Calculated properties

| crystal | space group | system | method | remark | result |
|---|---|---|---|---|---|
| 4H-SiC | - | Al–Al complex (Al_Si–Al_Si), in its lowest form at each charge | r2SCAN meta-GGA | the pair may not be bound; its two charges lie on unlike sites or axes; not checked against measurements | E(-1/-2) - E_VBM 0.66 eV; pressure coefficient of the energy separation from the VBM up to the (-1/-2) level 2 meV/GPa; d(E_C − E_T)/dp, -1/-2 level 0 meV/GPa |
| monoclinic Ga2O3 | - | Ca replacing Ga (Ca_Ga), on the Ga site with 6 O neighbours at a mean 2.00 Å, net spin 2 μB at charge +1 and 1 μB at charge 0, in a metastable form at charge 0 | HISS | this method missed its lab check | E(+1/0) - E_VBM 1.06 eV; E_CBM - E(+1/0) 4.33 eV |
| ordered In0.75Al0.25As | #215 | Re replacing In (Re_In), an ordered alloy | DD-RSH-CAM | spin-orbit coupling matters here, and is left out; less sure for a partly filled d or f shell | E(+1/0) - E_VBM 0.56 eV; E_CBM - E(+1/0) 0.59 eV |
| C substituting for S in an isolated 2H-WS2 monolayer biaxially compressed by 2% | - | - | HSE06 hybrid DFT | such values missed their lab check | E(0/-1) - E_VBM 1.30 eV; E_CBM - E(0/-1) 1.25 eV; position of the 0/-1 defect transition level relative to E_vac -4.73 eV; E(-1/-2) - E_VBM 2.90 eV; E_CBM - E(-1/-2) -0.35 eV; position of the -1/-2 defect transition level relative to E_vac -3.14 eV |
| rock salt PbSe | - | interstitial F (F_i) | r2SCAN+rVV10 with HSE06 band edges + a hydrogenic model with r2SCAN's band mass | a lower state may be missing; spin-orbit coupling matters here, and is left out; this method missed its lab check | E(0/-1) - E_VBM 0.00 eV; E_CBM - E(0/-1) 0.72 eV |
| Hf_Pt in free-standing monolayer 1T-PtSe2 | - | - | r2SCAN+rVV10 | such values missed their lab check | E(+1/0) - E_VBM -0.17 eV; E_CBM - E(+1/0) 1.74 eV; position of the +1/0 defect transition level relative to E_vac -6.12 eV; E(0/-1) - E_VBM 1.87 eV; E_CBM - E(0/-1) -0.29 eV; position of the 0/-1 defect transition level relative to E_vac -4.08 eV |
| Zn4SeS3 | P-43m | interstitial F, an ordered alloy | r2SCAN with HSE06 band edges | a lower state may be missing; the host's gap may be too narrow | E(+1/-1) - E_VBM 0.34 eV; E_CBM - E(+1/-1) 2.69 eV |
| stibnite Sb2S3 | #62 | interstitial N (N_i) | DD-RSH-CAM | a lower state may be missing; an unsure finite-size correction; a charge may not be stable; this method missed its lab check | E(+5/+4) - E_VBM 0.30 eV; E_CBM - E(+5/+4) 1.51 eV |